Simulation summary

Q: What does PBEsol give for BaMn2SnO6 (space group No. 123) (at a pressure of 1.5 GPa)?
A: The volumetric strain is -0.822 %.

Q: What does PBEsol give for Ni2NBr (space group No. 156) (at a pressure of 20 GPa)?
A: The volumetric strain is -12.05 %.

Task: estimate the PBEsol result for KNaFeF4 (space group No. 107) (at a pressure of 9 GPa).
Answer: volumetric strain -12.79 %

Q: What does PBEsol give for NbTi2MoN4 (space group No. 123) (at a pressure of 6 GPa)?
A: The volumetric strain is -1.790 %.

Q: What does rVV10 give for ordered Sn1.5Si0.5C (space group No. 156) (at a pressure of 8 GPa)?
A: The volumetric strain is -10.47 %.

Q: What does PBEsol give for CaRu2ZrO6 (space group No. 155) (at a pressure of 5 GPa)?
A: The volumetric strain is -2.429 %.

Q: What does PBE give for ordered CaZr0.5Ti0.5O3 (space group No. 123) (at a pressure of 6 GPa)?
A: The volumetric strain is -3.396 %.

Q: What does PBEsol give for MnTe (space group No. 194) (at a pressure of 6 GPa)?
A: The volumetric strain is -13.43 %.

Q: What does r²SCAN give for CoPd3Ni2Si3 (space group No. 119) (at a pressure of 6 GPa)?
A: The volumetric strain is -3.189 %.

Q: What does PBE+D3(BJ) give for Na2La2SbCl5 (space group No. 139) (at a pressure of 4 GPa)?
A: The volumetric strain is -13.23 %.

Task: estimate the PBE result for Ag2Cu3NiSn2 (space group No. 160) (at a pressure of 1.5 GPa).
Answer: volumetric strain -1.472 %

Q: What does PBEsol give for GaB2N2P (space group No. 156) (at a pressure of 8 GPa)?
A: The volumetric strain is -3.517 %.

Task: estimate the PBE+D3(BJ) result for ordered Si0.5Ge0.5NF (space group No. 65) (at a pressure of 1.5 GPa).
Answer: volumetric strain -1.891 %

Q: What does PBE give for Cd2OTe (space group No. 156) (at a pressure of 2 GPa)?
A: The volumetric strain is -4.006 %.

Q: What does PBE give for Os2CdZn4Ga (space group R-3m) (at 4 GPa)?
A: The volumetric strain is -2.673 %.

Q: What does PBE give for CuGaO2 (space group P3m1) (at 4 GPa)?
A: The volumetric strain is -3.555 %.